Simulation summary

compound & system & theory & remark & result \\
\hline
Si(100)-(2×1), with one NH2 and one H on each dimer, and every NH2 on the same side of the row & loss peak (mostly the scissor of NH2 bonded to Si) in the infrared difference spectrum (after less before, reacting groups only, field normal to the surface, 20 cm-1 line width) of the step N-H* + SiMe3(NMe2) → N-SiMe3* + HNMe2, 1.2 nm² cell & r2SCAN+rVV10 & the product may have lower forms & harmonic vibrational wavenumber ν̃ 1567 cm-1 \\
low quartz (silicon dioxide) & carbon-copper pair (C_Si–Cu_i), charge +2, C1 symmetry, local vibrational mode: the 2nd highest of 2 & HSE06 at r2SCAN's lattice & its lab check passed, but had no case like this & ω_harm 1496 cm-1 \\